Calculated properties

[RPBE on r2SCAN geometries] ScAl (Pm-3m, #221), solute Mg atoms, chemical potentials bounded by the elemental phases or spontaneous vacancy formation, competing compounds not considered (remark: the same calculation in r2SCAN missed its lab check; this route is in doubt): equilibrium activation energy for diffusion by the Sc vacancy mechanism, relative to its most stable site (Sc-rich limit) = 3.56 eV, Q (V_Al mechanism, equilibrium, Sc-rich, from the most stable site) = 2.91 eV, Q (V_Sc mechanism, equilibrium, Al-rich, from the most stable site) = 1.52 eV, equilibrium activation energy for diffusion by the Al vacancy mechanism, relative to its most stable site (Al-rich limit) = 4.33 eV